Calculated properties

Crystal & Space group & Theory & Harmonic average of the effective mass of holes over crystal directions [m_e] & Hill shear modulus [GPa] & Hill-averaged Young's modulus [GPa] & Single-crystal elastic constant C11 [GPa] & Single-crystal elastic constant C12 [GPa] \\
\hline
As1 Ca1 Mg2 P1 & P3m1, No. 156 & DFT (LDA) & 0.289 & 43.38 & 105.1 & 122.0 & 40.83 \\